According to DFT (r2SCAN), Pr3Co2Sn7 (Cmmm) has a bulk modulus of 79 GPa.
According to DFT (r2SCAN), Ba8Pt5 (R-3m) has a bulk modulus of 23 GPa.
At the DFT (r2SCAN) level, erbium ferrite (ErFeO3) (Pnma) shows a bulk modulus of 199 GPa.
At the DFT (r2SCAN) level, Hf2Ti3C4 (C2/m) shows a bulk modulus of 201 GPa.